crystal  space group  functional  bulk modulus K [GPa]
Sr2ScO3H  I4mm  GGA-PBEsol  98